Simulation summary

Calculations on the (11-20) surface of BaSbAs [P3m1] (14.4 Å film) with rev-vdW-DF2 yield a workfunction of 3.5 eV.
Calculations on the (110) surface of Nb4N5 [I4/m] (4.8 Å film) with r2SCAN+SOC yield a workfunction of 3.5 eV.
With SG4, we obtain for the (100) surface of CaNbIr2Al [I-4m2] (8.3 Å film) a workfunction of 3.7 eV.
Calculations on LaMg2Y2 (001) [#63] (11.0 Å thick) with mBEEF yield a workfunction of 3.4 eV.
Calculations on Hf4NbZn5 (101) [#123] (13.0 Å thick) with hybrid DFT (HSE06) yield a workfunction of 4.0 eV.
Calculations on HfPTe (100) [#71] (10.8 Å thick) with DFT (PBEsol) yield a workfunction of 4.6 eV.
With DFT (PBEsol), we obtain for La2MgZn (110) [#225] (5.4 Å thick) a workfunction of 3.2 eV.
Calculations on GeLa6Te5 (010) [#12] (13.5 Å thick) with r2SCAN+rVV10 yield a workfunction of 2.8 eV.
Calculations on Ni3Pd (10-10) [#166] (3.7 Å thick) with SOGGA yield a workfunction of 4.9 eV.
With hybrid DFT (HSE06), we obtain for Hf3In3Ti2 (11-20) [#193] (8.2 Å thick) a workfunction of 4.5 eV.
Calculations on AuBaSc (100) [#129] (12.0 Å thick) with DFT (r2SCAN) yield a workfunction of 2.5 eV.
With DFT (PBEsol), we obtain for Al3Zn (110) [#123] (4.0 Å thick) a workfunction of 4.4 eV.